With DFT (r2SCAN), we obtain for ordered SrAu2Ge1.5Si0.5(112) (P-4m2) (top layer AuGe, then Sr2Au2GeSi) a mean of the two principal surface stresses (tension positive) of 1.2 N/m.